DFT results

DFT-HSE06 run on β-MoSi2 (#180), Nb substitutional on Si, 1-in-18 replacement (remark: doubtful: it includes the strain energy of another functional's geometry) finished: substitution energy = 2.5 eV
DFT-HSE06 run on Y2Rh3Si (#166), neutral missing Y atom, vs. pure elements, 24 atoms/cell (remark: doubtful: it includes the strain energy of another functional's geometry) finished: formation energy = 2.1 eV
r2SCAN+rVV10 run on cubic CaSiO3 perovskite (#221), Be substitutional on Si, 1-in-7 replacement finished: substitution energy = 5.0 eV
MACE-MPA-0 (machine-learned potential) run on HfCo6Zn5 (#65) finished: bulk modulus = 164 GPa